At the DD-r²SCANH level, rhombohedral In3Al4P4As3 (No. 160) (under 4 GPa) shows a theoretical energy gap of 1.7 eV.
At the rVV10 level, monoclinic HfZr2S2Se2Te2 (No. 8) shows a theoretical energy gap of 0.0 eV.
At the HSE06 level, trigonal gallium aluminum nitride (GaAl5N6) (No. 156) shows a theoretical energy gap of 4.1 eV.
According to MS-PBEl, tetragonal Cs2POF5 (No. 107) has a theoretical energy gap of 5.0 eV.